DFT results

Crystal; Space group; System; Theory; Remark; Calculated energy gap [eV]
Ti2Ni4SnGa; No. 123; -; HSEsol; -; 0.0
PoSe2; R-3m; +3% uniaxial strain along [1-100], other dimensions held; HSE06 hybrid DFT; -; 0.7
C4H7BrClNS2; No. 9; external pressure of 1 GPa; B3LYP; -; 3.9
C12H28NiP2Se4; No. 14; -; DD-RSH-CAM; -; 5.8
Al5As3Se3; No. 25; external pressure of 1 GPa; r2SCAN meta-GGA; -; 1.6
Ba4SnGe3O12; No. 1; -; HSE06 hybrid DFT; -; 4.7
CaMgTi4O10; No. 38; under uniaxial strain of -0.5% in the [001] direction; DFT (PBEsol); -; 2.7
Hg2Mg3SSe4; No. 160; [0001] axis strained by +2.4%, remaining dimensions unchanged; HSE06 hybrid DFT; -; 1.0
Ga7N3As3Sb; No. 44; under uniaxial strain of +2% in the [100] direction; SOGGA11; -; 0.0
Cs2RbAgF6; No. 225; in the Cs2RbCuF6 lattice; HSE06 hybrid DFT; doubtful: a missing or small moment may come from starting with too little spin, or none; 0.0
TaNi4; No. 87; -; r2SCAN meta-GGA; -; 0.0
Co2Fe5Pd3; No. 10; -; optB86b-vdW; -; 0.0